Task: estimate the HSE06 hybrid DFT result for a zinc dopant on an indium site in delafossite copper indium oxide [#166] (1 in every 7 substituted) (remark: doubtful: it includes the strain energy of another functional's geometry).
Answer: substitution energy 1.54 eV

Task: estimate the r2SCAN meta-GGA result for an iron dopant on a molybdenum site (next to 1 Mo, 3 Ta and 4 W) in Ta2W3Mo4 [#164] (1 in every 16 substituted).
Answer: density of states within about 0.4 eV of the Fermi level 0.439 states/eV per atom, spin polarisation near the Fermi level 8.56 % and largest spin moment on one atom 2.519 μB

Task: estimate the r2SCAN meta-GGA result for a sheet of BiSeBr (remark: doubtful).
Answer: ionization potential 6.46 eV

Task: estimate the r2SCAN+SOC result for a tantalum dopant on an aluminum site (6-fold site) in δ-Pd2Al3 (1 in every 27 substituted).
Answer: density of states within about 0.4 eV of the Fermi level 0.241 states/eV per atom